{"compound": "ordered SrAuIn0.5Ga2.5", "space_group": "C2", "system": "in the Sr2Zn2InGa5 lattice", "method": "DFT-HSE06", "near-Fermi-level density of states (DOS, window half-width ≈ 0.2 eV) [states/eV per atom]": 0.315}
{"compound": "Zr2Pt2GaBi", "space_group": "I-42d", "system": "ε_biax = +2% in the (110) plane, all other strains zero", "method": "r2SCAN+D3(BJ)-ATM", "electron effective mass m* [m_e]": 0.83}